Q: What does DFT-r2SCAN give for La6Ni6P17 (space group #217)?
A: The modulus of rigidity (G) is 64 GPa and the Young's modulus of elasticity is 160 GPa.

Task: estimate the the Boltzmann equation for a metal (r²SCAN, scaled by Ziman's formula, with PBEsol's spin-orbit correction) result for ScZrGeTe (space group #160) (spin-orbit: if heavy).
Answer: phonon contribution to the resistivity at 77 K from Ziman's formula with the r2SCAN functional and any spin-orbit coupling (SOC) correction 5.27 μΩ cm